CdAg2SiSe2S2 [No. 42] / r²SCAN / electron effective mass m_e* along the b direction: 0.16 mₑ / electron effective mass along [100]: 0.18 mₑ / electron effective mass along the c axis: 0.21 mₑ
Sc6YS8 [No. 225] / r²SCAN / yttrium electric field gradient (V_zz): 0.00 ×10²¹ V/m² / scandium electric field gradient (V_zz): -0.46 ×10²¹ V/m² / asymmetry parameter of the electric field gradient at Sc: 0.23 / magnitude of the Sc quadrupole coupling constant: 2.46 MHz / highest Sc NQR frequency: 0.524 MHz
Rh3Hf [No. 221] / r²SCAN / intensity reflection coefficient at 450 nm: 54 % / intensity reflection coefficient at 550 nm: 49 % / intensity reflection coefficient at 633 nm: 69 % / intensity reflection coefficient at 650 nm: 70 %
ErLiSe2 [No. 166] / r²SCAN / minimum erbium–selenium bond distance d_min: 2.83 Å / minimum lithium–selenium bond distance d_min: 2.83 Å